First-principles data

Crystal  Space group  Theory  Result
intermetallic PdAl  R-3m  MACE-MPA-0 (machine-learned potential)  ω_max(Γ) of the simulation cell 259.7 cm⁻¹
ordered Si0.5Ge0.5Cl2  Pmn2_1  PET-MAD-S 1.6+D3(BJ) (machine-learned potential)  ω_max(Γ) of the simulation cell 605.0 cm⁻¹; ΔH_mix relative to SiCl2 (Pnma) and GeCl2 (Pnma) 1.661 meV/atom